crystal	case	functional	remark	result
the gas-phase reaction Hf(CH3)2Cp2 + SiF(OH)(OSiH3)2 → Hf(OSiF(OSiH3)2)(CH3)2Cp + CpH	second reactant: a molecular model of a silanol beside a fluoride; surface modeled: silica	ωB97X-D3(BJ)	-	r_H–C (new bond in product 2) 1.11 Å; MBO of the newly formed H–C bond in product 2 0.92
low-density a-InGaZnO$_{4}$ (ρ = 4.75 g/cm³)	O atom (bonded to 1 In and 2 Zn; 2.94 Å from the defect) at interstitial H (charge -1; as H on metal; nearest metals Zn at 1.7 Å, In at 1.9 Å, In at 3.4 Å, Zn at 3.5 Å and Ga at 3.5 Å)	LAK on r²SCAN geometries	such values missed their lab check; a learned potential made the glass; usually not the lowest form at this charge; includes a lasting rearrangement of the glass	¹⁷O C_Q 4.54 MHz
Ru interstitial in hydrogenated amorphous silicon nitride (a-SiN:H, 20 at.% H)	E$_{F}$ at midgap	PBEsol on r²SCAN geometries	not checked against measurements; the glass is a bond-switching model	energetically favoured charge state 0.00 e
O interstitial in amorphous In-Ga-O (In:Ga = 3:1)	site forming a peroxide in charge state 0, one O bonded to Ga (1.95 Å) and In (2.22 Å), the other to Ga (1.93 Å) and In (2.33 Å)	HISS	a learned potential made the glass; not checked against measurements, and a related check on crystals missed; a single hole may be bound too weakly; one site in one model	(−1/0) level's depth below the conduction band minimum 0.30 eV; (−2/−1) level's depth below the conduction band minimum 1.35 eV; (−1/0) level relative to the valence band maximum 2.90 eV; (−2/−1) level relative to the valence band maximum 1.85 eV